Computed values

1. C14H21NO4 in P-1: r2SCAN+rVV10 compression modulus 12 GPa
2. Ti12PtAl3 in P4/mmm: r2SCAN meta-GGA compression modulus 116 GPa
3. Mg2Cu9In in R-3m: r2SCAN meta-GGA compression modulus 114 GPa
4. CrRh5Ir2 in I4/mmm: r2SCAN meta-GGA compression modulus 274 GPa
5. Y6BiSb2Se3 in C2/m: r2SCAN+rVV10 compression modulus 73 GPa
6. Rh3PtB2 in Pm: r2SCAN meta-GGA compression modulus 250 GPa
7. Y2Sc2Sn2O in I4/mmm: r2SCAN meta-GGA compression modulus 86 GPa
8. MnRh5Zn6 in Immm: r2SCAN meta-GGA compression modulus 175 GPa
9. KBaBi in P63/mmc: r2SCAN+rVV10 compression modulus 23 GPa
10. EuPt2Si2 in P4/nmm: r2SCAN meta-GGA compression modulus 140 GPa
11. Ba4Bi3NiO12 in Im-3m: r2SCAN+U compression modulus 122 GPa
12. PbSnTe2 in R-3m: r2SCAN+rVV10 compression modulus 46 GPa
13. TlPaS3 in R-3: r2SCAN+rVV10 compression modulus 30 GPa
14. YAg2Al3 in P6/mmm: r2SCAN meta-GGA compression modulus 99 GPa
15. Mg2TiPt9 in P4/mmm: r2SCAN meta-GGA compression modulus 222 GPa
16. glaserite-type K3ErV2O8 in P-3m1: r2SCAN meta-GGA compression modulus 51 GPa
17. BaZn2GaSi in I4mm: r2SCAN meta-GGA compression modulus 60 GPa
18. Ca8CuIn2 in C2/m: r2SCAN meta-GGA compression modulus 26 GPa
19. OsGe2 (osmium digermanide) in C2/m: r2SCAN meta-GGA compression modulus 181 GPa
20. CaYMn4Ge4 in P4/mmm: r2SCAN meta-GGA compression modulus 74 GPa
21. NdMnSbO in P4/nmm: r2SCAN meta-GGA compression modulus 68 GPa
22. BiMn3(BO3)4 in C2: r2SCAN+U compression modulus 148 GPa
23. MgHfN2 in Pnma: r2SCAN meta-GGA compression modulus 166 GPa
24. Mg5Ga4Al in P4/mmm: r2SCAN meta-GGA compression modulus 56 GPa